## ReS4V [P-6m2]
DFT-PBE results
near-Fermi-level density of states (DOS, window half-width ≈ 0.2 eV): 0.880 states/eV per atom

## CrFeO3 [R3c], +1% (0001) biaxial strain
rigid-ion Morse (force field) results
energy relative to the unstrained structure: 2.391 meV per atom
mean in-plane stress σ∥ (positive = tensile): 3.938 GPa